We ran PBEsol ΔSCF on r²SCAN+rVV10 geometries on a surface F atom (bonded to Hf; 1.7 Å below the adsorbate-free surface's top heavy atom) beside intact adsorbed PH3 on amorphous HfO2 with a surface fluorine density of 6.7 nm⁻² (coverage 0.84 per nm²) (remark: its lab check passed, but had no case like this; one small patch, and a learned potential made the glass; the surface is metastable, as it has a lower form; a bond of the surface opens) and found that its F 1s core-level binding energy (CLBE, from the surface's pre-adsorption vacuum level, aligned to one measured peak) is 690.34 eV.